## aqueous [SiF₃(OH)₃]²⁻ ion, octahedral, singlet
ωB97M-V/SMD//B3LYP-D4 with no outer waters results
lowest Wiberg bond order from Si to F: 0.45
highest Wiberg bond order from Si to F: 0.47
lowest Wiberg bond order from Si to hydroxide: 0.55
highest Wiberg bond order from Si to hydroxide: 0.57